First-principles data

[rev-vdW-DF2] Co(tmeda)Cl2 adsorbed on Si-terminated CoSi2(111) precovered with 8.1 H per nm², 1.49 nm² cell, tmeda: tetramethylethylenediamine (remark: an adsorbed state may be short-lived; it may split as it lands; the layer has a lower arrangement that the search missed): Co-N bond length within the adsorbate = 2.13 Å, longest Co-Cl bond length within the adsorbate = 2.47 Å